Calculated properties

Task: estimate the r²SCAN+D3(BJ)-ATM result for a (100)-oriented Nb4W5 surface (I4/mmm, #139) (4.8 Å thick film).
Answer: work function Φ 3.86 eV

Q: What does r²SCAN give for a (110)-oriented AuInSn surface (F-43m, #216) (9.3 Å thick film) (remark: doubtful)?
A: The work function Φ is 4.33 eV.

Task: estimate the HSE06 result for a (0001) thin film of In3Ti4 (~12 Å thick ({0001} of the parent hexagonal lattice)).
Answer: work function Φ 4.29 eV

Q: What does r²SCAN give for a (101)-oriented CaGa5Sc4 surface (P4/mmm, #123) (9.9 Å thick film)?
A: The work function Φ is 3.51 eV.

Q: What does MVS give for a (111) thin film of Sn3Yb (thickness: approx. 11 Å)?
A: The work function Φ is 3.85 eV.

Q: What does SOGGA give for a (010)-oriented AlInSi2Sr3 surface (Imm2, #44) (11.9 Å thick film)?
A: The work function Φ is 3.29 eV.

Task: estimate the r²SCAN result for a (110)-oriented Nb4Ta3 surface (I4/mmm, #139) (11.6 Å thick film).
Answer: work function Φ 4.70 eV

Task: estimate the HSE12s result for a (110)-oriented NbNi surface (P4/mmm, #123) (13.4 Å thick film).
Answer: work function Φ 3.98 eV

Task: estimate the r²SCAN result for a (11-20)-oriented Ni2PtSi3 surface (R3m, #160) (7.4 Å thick film) (remark: doubtful: the cells may differ in a second way, such as a distortion that only some of them made, so their differences needn't come from the stated change).
Answer: work function Φ 4.89 eV

Task: estimate the r²SCAN result for a (11-20)-oriented CoNi3Pd4 surface (P3m1, #156) (3.9 Å thick film).
Answer: work function Φ 4.49 eV

Q: What does GGA-PBEsol give for the (110) surface of Nb4N5 (I4/m) (19.3 Å film)?
A: The work function Φ is 3.57 eV.

Task: estimate the GGA-PBEsol result for a (001)-oriented Au6CuIn2 surface (P42/mnm, #136) (8.0 Å thick film).
Answer: work function Φ 4.67 eV

Q: What does r²SCAN give for a (0001) thin film of CoCu2Ni3 (approx. thickness 12 Å, Pd instead of the outermost Ni)?
A: The work function Φ is 5.14 eV.

Task: estimate the r²SCAN+SOC result for the (100) surface of LaScP (I4/mmm) (4.2 Å film).
Answer: work function Φ 2.87 eV

Q: What does HSE03 give for a (0001)-oriented Al4Co3 surface (R-3m, #166) (19.2 Å thick film)?
A: The work function Φ is 4.41 eV.

Task: estimate the vdW-DF-cx result for the (11-20) surface of Fe3Ga2 (R-3m) (8.1 Å film).
Answer: work function Φ 4.57 eV

Q: What does LDA give for a (110)-oriented GaPd2Y surface (Pnma, #62) (7.6 Å thick film)?
A: The work function Φ is 4.24 eV.

Q: What does GGA-PBEsol give for the (11-20) surface of Co2PdNi (P-6m2) (3.8 Å film)?
A: The work function Φ is 4.71 eV.

Task: estimate the r²SCAN result for a (11-20)-oriented Al6Ni surface (R-3, #148) (11.0 Å thick film).
Answer: work function Φ 4.06 eV

Task: estimate the SOGGA result for a (100)-oriented Co3GeNiSi surface (Pmn21, #31) (3.7 Å thick film).
Answer: work function Φ 4.73 eV

Q: What does WC give for the (100) surface of TlSbO4 (Cmmm) (10.3 Å film)?
A: The work function Φ is 6.96 eV.

Q: What does r²SCAN give for the (110) surface of Pd4Au5 (I4/mmm) (12.0 Å film)?
A: The work function Φ is 5.27 eV.

Task: estimate the r²SCAN result for a (010)-oriented AlSe2Y4 surface (Cmcm, #63) (13.2 Å thick film).
Answer: work function Φ 2.98 eV

Q: What does TM give for a (100)-oriented As2Nb5Si surface (I4/mcm, #140) (10.0 Å thick film)?
A: The work function Φ is 4.18 eV.